| compound | symmetry | system | method | calculated Eg [eV] | experimental value |
|---|---|---|---|---|---|
| Sn2FeMn5 | Amm2 | under 10 GPa | AM05 | 0.0 | - |
| PbSnBa2O6 | Fm-3m | - | PBE0 | 1.5 | - |
| Ti4S3Se3Te2 | Pm | in the Mo4S3Se3Te2 lattice | PBE+D3(BJ) | 0.0 | - |
| SiGe | P3m1 | at 1 GPa | HSE06 | 1.1 | Si0.5Ge0.5 (alloy, amorphous): optical gap = 1.43 eV (film, hydrogenated a-Si,Ge:H, about 50 at.% Ge, magnetron sputtered, Tauc plot) |